HSEsol gives K2ThAu2Te4 in C2/m a calculated band gap of 1.41 eV.

HSE06+D3 predicts that Sb2Se2SnTe3 in P1 has a calculated band gap of 1.65 eV.

HISS gives Sr2Cu in I4/mcm a calculated band gap of 0.00 eV.

HSE06 predicts that BaO14Sr5Ti4 in Cmmm has a calculated band gap of 3.42 eV.

HSE12 predicts that the (100) surface of SrPdCuGe2 in I-4m2 (8.6 Å film) has a calculated band gap of 0.00 eV.

PBEsol predicts that the (100) surface of Zr2AuGe2 in P4/mbm (6.8 Å film) has a calculated band gap of 0.00 eV.

HISS+SOC gives the (100) surface of CsKPdH4 in I-4m2 (15.2 Å film) a calculated band gap of 4.07 eV.

HISS predicts that the (11-20) surface plane of LaRu in P63/mmc (7.3 Å thin film) has a calculated band gap of 0.00 eV.

HSE06 predicts that the (10-10) surface plane of CdPb3S2Se2 in R-3m (6.0 Å thin film) has a calculated band gap of 0.91 eV.

HSE06 gives Ca3Nb2O8 in C2/m a calculated band gap of 5.60 eV.

HSE06 gives GdRhSi in Pnma a calculated band gap of 0.00 eV.

LDA predicts that Li2O4Te in P4122 has a calculated band gap of 2.35 eV.

HSE06 predicts that Cu2Ge2Np in I4/mmm has a calculated band gap of 0.00 eV.

LDA gives Al7AsP4Sb2 in P1 a calculated band gap of 1.18 eV.

optB88-vdW predicts that the (0001) surface of Co2Sn3 in P63/mmc (6.3 Å film) has a calculated band gap of 0.00 eV.

HSE06 predicts that the (010) surface plane of Fe5Mn2 in P-1 (10.6 Å thin film) has a calculated band gap of 0.00 eV.